Crystal, Space group, Case, Theory, Density of electronic states g(E) within roughly 0.2 eV on either side of the Fermi level [states/eV per atom]
rhombohedral P4Te3, "R-3m, #166", -, HSEsol, 0.134
HfSeTe, P3m1, +2.4% uniaxial strain along [11-20], mBEEF, 0.174